Computed values

According to r2SCAN, V3B2 (space group P4/mbm) has a plasma frequency along the a axis of 3.7 eV and a Drude plasma energy ħω_p in the c direction of 4.8 eV. According to r2SCAN, Ni2P (space group P-62m) has a plasma frequency along the a axis of 3.9 eV and a Drude plasma energy ħω_p in the c direction of 3.7 eV. According to r2SCAN, GaMg2 (space group P-62c) has a plasma frequency along the a axis of 3.8 eV and a Drude plasma energy ħω_p in the c direction of 5.0 eV. According to PBEsol, Ir3GdB2 (space group P6/mmm) has a Drude plasma energy ħω_p in the majority-spin channel of 3.1 eV, a N(E_F) for majority spin of 0.18 per eV per atom, an e–ph coupling parameter λ_maj of majority-spin electrons of 0.75, a spin-resolved λ_tr for the majority channel of 0.92, a minority-spin plasma energy of 3.0 eV and a minority-spin electronic density of states N_↓(E_F) of 0.17 per eV per atom.